DFT results

Calculations on Ag2HgS2Se2Sn (001) (space group C2, no. 5) with r2SCAN+rVV10 yield a surface energy of 0.41 J/m². Calculations on NbSe3Ta (10-1) (space group P21/m, no. 11) with r2SCAN yield a surface energy of 0.13 J/m². Calculations on a (10-12) slab of potassium aluminium sulfate (KAl(SO4)2) (space group P-3m1, no. 164) with r2SCAN (remark: perhaps lowered by a distortion) yield a surface energy of 0.35 J/m². With rev-vdW-DF2, we obtain for NbTe3 (10-1) (space group P21/m, no. 11) a surface energy of 0.12 J/m². Calculations on NbRh3Ta2 (111) (space group Pmma, no. 51) with r2SCAN yield a surface energy of 2.48 J/m². With r2SCAN, we obtain for the (011) surface of TaSi (space group Immm) a surface energy of 2.13 J/m². With r2SCAN, we obtain for AuNTi3 (100) (space group Pm-3m, no. 221) a surface energy of 2.13 J/m². Calculations on IrSiY (221) (space group P213, no. 198) with r2SCAN yield a surface energy of 1.80 J/m². With r2SCAN, we obtain for Ba3Ga2Zn3 (041) (space group Cmcm, no. 63) a surface energy of 0.44 J/m². With r2SCAN, we obtain for Al4Ta11 (301) (space group P42/mnm, no. 136) a surface energy of 2.60 J/m². With r2SCAN, we obtain for Hf4N2Zn (001) (space group Cmcm, no. 63) a surface energy of 2.29 J/m². Calculations on the (10-13) surface of LiBaP (space group P63/mmc) with r2SCAN yield a surface energy of 0.68 J/m². With r2SCAN, we obtain for InPdZn (100) (space group Pnma, no. 62) a surface energy of 1.08 J/m². Calculations on Ca3Pt4Y (114) (space group I4/mmm, no. 139) with r2SCAN yield a surface energy of 0.92 J/m². Calculations on the (2-1-12) surface of SrMg2Cl6 (space group P-31m) with r2SCAN+rVV10 yield a surface energy of 0.40 J/m². Calculations on Mo3Si4Y2 (30-2) (space group P21/c, no. 14) with r2SCAN yield a surface energy of 1.96 J/m². Calculations on Al8BeIn8O32Zn7 (001) (space group Fmm2, no. 42) with r2SCAN yield a surface energy of 1.31 J/m². Calculations on the (101) surface of LaBO3 (space group Pnma) with r2SCAN yield a surface energy of 0.82 J/m². Calculations on LuMoO4 (11-1) (space group C2/c, no. 15) with r2SCAN yield a surface energy of 1.17 J/m². With RPBE, we obtain for BiCdSbSn (10-14) (space group R3m, no. 160) a surface energy of 0.17 J/m². With r2SCAN, we obtain for the (331) surface of Y2Co2O7 (space group Fd-3m) (remark: may be polar) a surface energy of 1.34 J/m². Calculations on GaNi6Si (113) (space group P4/mmm, no. 123) with r2SCAN yield a surface energy of 2.16 J/m². Calculations on the (221) surface of A15 Ti3Ir (space group Pm-3n) with r2SCAN yield a surface energy of 2.22 J/m². Calculations on ZnZr3 (001) (space group I4/mmm, no. 139) with r2SCAN yield a surface energy of 1.65 J/m². Calculations on the (111) surface of Mn2FeCoP2 (space group Pmc21) with r2SCAN yield a surface energy of 1.81 J/m². Calculations on F40In8Mg7Ni (122) (space group P-1, no. 2) with r2SCAN yield a surface energy of 0.65 J/m². Calculations on GaLaMg (20-21) (space group P-62m, no. 189) with r2SCAN yield a surface energy of 1.05 J/m². Calculations on Cu2SiTe3 (13-3) (space group Cc, no. 9) with r2SCAN (remark: may be polar) yield a surface energy of 0.36 J/m². Calculations on N2Zr5 (111) (space group C2/c, no. 15) with r2SCAN+rVV10 yield a surface energy of 2.30 J/m². Calculations on Magnéli phase trivanadium pentoxide (100) (space group P2/c, no. 13) with r2SCAN+U (remark: may be polar) yield a surface energy of 1.30 J/m². Calculations on CCoHo (101) (space group P42/mmc, no. 131) with r2SCAN yield a surface energy of 1.90 J/m². Calculations on N4ZnZr6 (130) (space group Cmcm, no. 63) with r2SCAN yield a surface energy of 1.65 J/m².